ZrNbBe4 (F-43m); DFT (r2SCAN); rigidity modulus 101 GPa; elastic modulus 241 GPa
Pt2Si (I4/mmm); DFT (PBE); rigidity modulus 68 GPa; elastic modulus 183 GPa
MoAl5BC3 (P3m1), no spin; DFT (r2SCAN); rigidity modulus 114 GPa; elastic modulus 281 GPa
CrB-type NbB; DFT (r2SCAN); rigidity modulus 210 GPa; elastic modulus 502 GPa
zinc-blende CdS; r²SCAN+rVV10; rigidity modulus 16 GPa; elastic modulus 44 GPa [lab value: CdS (P63mc): Young's modulus 45 GPa; CdS (hexagonal, P63mc): shear modulus 15 GPa (293 K, polycrystal average from single-crystal data)]
CaNiGe (Pnma), no spin; DFT (r2SCAN); rigidity modulus 38 GPa; elastic modulus 98 GPa
Li2SnN2 (P-3m1); DFT (r2SCAN); rigidity modulus 98 GPa; elastic modulus 234 GPa
NaHg2O2I (Cccm); r²SCAN+rVV10; rigidity modulus 11 GPa; elastic modulus 31 GPa
LiLuSn (F-43m); DFT (r2SCAN); rigidity modulus 23.3 GPa; elastic modulus 59 GPa
BaSe3 (P-421m); r²SCAN+rVV10; rigidity modulus 23 GPa; elastic modulus 58 GPa
Nb2CBi2 (P-3m1); DFT (r2SCAN); rigidity modulus 24 GPa; elastic modulus 59 GPa
VO (P6_3/mmc); r²SCAN+U; rigidity modulus 107 GPa; elastic modulus 269 GPa